First-principles data

r2SCAN-D4/SMD//B3LYP-D4 with no outer waters run on reaction [Y(H2O)8]³⁺ + C2H4NO2⁻ ⇌ [Y(C2H4NO2)(H2O)6]²⁺ + 2 H2O in aqueous solution, ligand, in any protonation state: glycinate (remark: the same calculation in ωB97M-V/SMD missed its lab check; the method's mean absolute error on like measurements is 8.8 log units) finished: decadic logarithm of the complexation constant at 25 °C = 10.1
r2SCAN-D4/SMD//B3LYP-D4 with no outer waters run on aqueous Cl⁻ association ([Pb(H2O)6]²⁺ + Cl⁻ = [PbCl(H2O)3]⁺ + 3 H2O) (remark: the same calculation in ωB97M-V/SMD missed its lab check; the method's mean absolute error on like measurements is 8.8 log units) finished: decadic logarithm of the complexation constant at 25 °C = 10.5
r2SCAN-D4/SMD//B3LYP-D4 with no outer waters run on [Ga(H2O)6]^3+ + C2F3O2^- <=> [Ga(C2F3O2)(H2O)5]^2+ + H2O (aqueous), ligand, in any protonation state: trifluoroacetate (remark: the same calculation in ωB97M-V/SMD missed its lab check; the method's mean absolute error on like measurements is 8.8 log units) finished: decadic logarithm of the complexation constant at 25 °C = 6.7
PBE0-D3(BJ)/SMD//B3LYP-D4 with 12 explicit outer waters run on Cl⁻ coordination to aqueous [CrCl(H2O)5]²⁺ forming [CrCl2(H2O)4]⁺ and releasing H2O (remark: the same calculation in ωB97M-V/SMD missed its lab check; the method's mean absolute error on like measurements is 2.2 log units) finished: decadic logarithm of the complexation constant at 25 °C = -0.9
ωB97M-V/SMD//B3LYP-D4 with 12 explicit outer waters plus a DLPNO-CCSD(T) correction found without them run on reaction of [Sn(H2O)5]²⁺ with C2H3N3 in water to give [Sn(C2H3N3)(H2O)3]²⁺ and 2 H2O, ligand, in any protonation state: 1,2,4-triazole (remark: the same calculation in ωB97M-V/SMD missed its lab check; the method's mean absolute error on like measurements is 2.3 log units) finished: decadic logarithm of the complexation constant at 25 °C = 2.5
r2SCAN-D4/SMD//B3LYP-D4 with 12 explicit outer waters run on Cl⁻ coordination to aqueous [TiCl(H2O)5]²⁺ forming [TiCl2(H2O)4]⁺ and releasing H2O (remark: the same calculation in ωB97M-V/SMD missed its lab check; the method's mean absolute error on like measurements is 1.9 log units) finished: decadic logarithm of the complexation constant at 25 °C = -0.2
ωB97M-V/SMD//B3LYP-D4 with 12 explicit outer waters run on aqueous equilibrium [Fe(CN)4(H2O)2]²⁻ + CN⁻ ⇌ [Fe(CN)5(H2O)]³⁻ + H2O, ligand, in any protonation state: cyanide (remark: this method missed its lab check; the method's mean absolute error on like measurements is 1.8 log units; a species may have a lower form) finished: decadic logarithm of the complexation constant at 25 °C = 8.4, standard reaction Gibbs energy at 25 °C = -47.9 kJ/mol
ωB97M-V/SMD//B3LYP-D4 with 12 explicit outer waters run on reaction [Ga(C3H2O4)(H2O)4]⁺ + C3H2O4²⁻ ⇌ [Ga(C3H2O4)2(H2O)2]⁻ + 2 H2O in aqueous solution, ligand, in any protonation state: malonate (remark: this method missed its lab check; the method's mean absolute error on like measurements is 1.8 log units) finished: decadic logarithm of the complexation constant at 25 °C = 8.6, standard reaction Gibbs energy at 25 °C = -49.1 kJ/mol
ωB97M-V/SMD//B3LYP-D4 with 12 explicit outer waters run on reaction of [Mg(H2O)6]²⁺ with NO3⁻ in water to give [Mg(NO3)(H2O)5]⁺ and H2O, ligand, in any protonation state: nitrate (remark: this method missed its lab check; the method's mean absolute error on like measurements is 1.8 log units) finished: decadic logarithm of the complexation constant at 25 °C = 0.0, standard reaction Gibbs energy at 25 °C = 0.2 kJ/mol
LC-ωPBE-D3(BJ)/SMD//B3LYP-D4 with no outer waters run on the aqueous equilibrium [Cu(H2O)6]²⁺ + F⁻ ⇌ [CuF(H2O)5]⁺ + H2O (remark: the same calculation in ωB97M-V/SMD missed its lab check; the method's mean absolute error on like measurements is 8.8 log units) finished: decadic logarithm of the complexation constant at 25 °C = 15.3
ωB97M-V/SMD//B3LYP-D4 with no outer waters run on aqueous equilibrium [CdF3(H2O)2]⁻ + F⁻ ⇌ [CdF4]²⁻ + 2 H2O (remark: this method missed its lab check; the method's mean absolute error on like measurements is 8.1 log units) finished: decadic logarithm of the complexation constant at 25 °C = 8.2, standard reaction Gibbs energy at 25 °C = -46.9 kJ/mol
ωB97M-V/SMD//B3LYP-D4 with 12 explicit outer waters run on displacement of H2O from [Ru(NH2OH)2(H2O)4]³⁺ by NH2OH to form [Ru(NH2OH)3(H2O)3]³⁺ in aqueous solution, ligand, in any protonation state: hydroxylamine (remark: this method missed its lab check; the method's mean absolute error on like measurements is 1.8 log units) finished: decadic logarithm of the complexation constant at 25 °C = 5.7, standard reaction Gibbs energy at 25 °C = -32.6 kJ/mol